[DFT-PBE] rhombohedral HfO3Pb in No. 148: magnetization M = 0.00 μB/atom
[r²SCAN+rVV10] rhombohedral FLiRaSe in No. 166: magnetization M = 0.00 μB/atom
[DFT-r2SCAN] CdNi2O4 in I41/amd (remark: the magnetic order is undecided): magnetization M = 0.29 μB/atom
[DFT-PBE] beta-cristobalite-type GeO2 in No. 122: magnetization M = 0.00 μB/atom
[DFT-PBE] orthorhombic AsCrS in No. 31: magnetization M = 0.00 μB/atom
[r²SCAN+rVV10] monoclinic HgO2Tl2 in No. 12: magnetization M = 0.00 μB/atom
[r²SCAN+rVV10] orthorhombic Cr2MnO6Tl2 in No. 62: magnetization M = 0.00 μB/atom
[DFT-r2SCAN] monoclinic CsFe2LiO4 in No. 4: magnetization M = 0.00 μB/atom
[DFT-r2SCAN] hexagonal Ba2BiI4Rb3 in No. 194: magnetization M = 0.00 μB/atom
[DFT-HSE06] orthorhombic AgNaP2S6 in No. 22: magnetization M = 0.00 μB/atom
[DFT-PBE] orthorhombic AlBCu2S4 in No. 31: magnetization M = 0.00 μB/atom
[r²SCAN+U+rVV10] MnTcI6 in P-31m (remark: the magnetic order is undecided): magnetization M = 0.25 μB/atom
[DFT-r2SCAN] trigonal O6Pa2Sr in No. 164: magnetization M = 0.00 μB/atom
[r²SCAN+rVV10] Bi in I41/amd: magnetization M = 0.00 μB/atom
[DFT-r2SCAN] AgBiTe2 in Fd-3m: magnetization M = 0.00 μB/atom
[r²SCAN+U] triclinic BaF6V in No. 2 (remark: the magnetic order is undecided): magnetization M = 0.12 μB/atom